Calculated properties

| crystal | system | method | distance from N to its nearest bonded Ti neighbour [Å] | length of the longest nitrogen–titanium bond [Å] | N–B bond length to the adsorbate [Å] |
|---|---|---|---|---|---|
| clean (100)-oriented TiN surface | surface N atom (bonded to 5 Ti, and to B of the adsorbate; level with the adsorbate-free surface's top heavy atom) beside intact adsorbed BH3, adsorbed at an areal density of 0.86/nm² | r²SCAN+rVV10 | 2.15 | 2.20 | 1.54 |